Simulation summary

- rhombohedral Ca4HfZr3S12 [No. 146]: r2SCAN mean atomic volume 23.9 Å³ per atom
- Mg2Hg8SeS9 [P-4m2]: r²SCAN+rVV10 crystal density 6.64 g/cc, formation energy ΔE_cp relative to the most competing phases 49 meV atom⁻¹, atomisation energy per atom 2.48 eV per atom
- tetragonal SiSe2 (silicon diselenide) [No. 122]: G0W0@r²SCAN computed direct–fundamental quasiparticle gap difference (G₀W₀, electron–hole interaction neglected) 0.10 eV
- Tl2CuVSe4 [C2221]: r²SCAN+rVV10 ΔE_f -0.59 eV per atom
- Mg6In2N [P4/mmm]: r2SCAN lowest antisite pair formation energy 0.82 eV
- monoclinic Mg3In2O6 [No. 12]: HSE06 computed VBM–CBM gap 4.11 eV
- half-Heusler ScNiSb: r²SCAN+rVV10 crystal density 6.74 g/cc, formation energy ΔE_cp relative to the most competing phases -239 meV atom⁻¹, atomisation energy per atom 4.97 eV per atom
- orthorhombic Li3I2Br [No. 36]: r²SCAN+rVV10 crystal density 3.34 g/cc, formation energy ΔE_cp relative to the most competing phases 8 meV atom⁻¹, atomisation energy per atom 3.02 eV per atom
- orthorhombic Pd4Hg5Sb(021) slab [No. 65]: r2SCAN E_surf 0.59 J m⁻²
- BaOsF6 [R-3]: r2SCAN mean atomic volume 14.3 Å³ per atom
- orthorhombic Ba2CaCrO6 [No. 46]: r²SCAN+U magnetic moment per atom 0.00 μ_B/atom
- Bi3Ru3O11 [Pn-3], (100) surface: r2SCAN (remark: perhaps lowered by a distortion) E_surf 0.90 J m⁻²
- monoclinic KMg2V4Si8O24 [No. 10]: r2SCAN crystal density 3.14 g/cc, formation energy ΔE_cp relative to the most competing phases 11 meV atom⁻¹, atomisation energy per atom 6.18 eV per atom, total density of states (TDOS) at E_F 0.27 per eV per atom
- Y4Ir3 [I4/mmm]: r2SCAN crystal density 9.81 g/cc, formation energy ΔE_cp relative to the most competing phases 81 meV atom⁻¹, atomisation energy per atom 6.18 eV per atom, total density of states (TDOS) at E_F 0.59 per eV per atom
- hexagonal TaIrGe [No. 189]: r2SCAN ΔE_f -0.40 eV per atom
- T12-silicon: r2SCAN crystal density 2.24 g/cc, formation energy ΔE_cp relative to the most competing phases 58 meV atom⁻¹, atomisation energy per atom 4.61 eV per atom [expt.: Si (Fd-3m): density 2.3 g/cm³ (298 K, rounded value), cohesive energy 455.6 kJ/mol (heat of sublimation)]